DFT results

1. intermetallic Au₃Zn (I4/mcm): r²SCAN mass density 16.30 g/cm³, ΔE vs. competing phases 21 meV per atom, E_coh 3.06 eV/atom, N(EF) 0.28 per eV per atom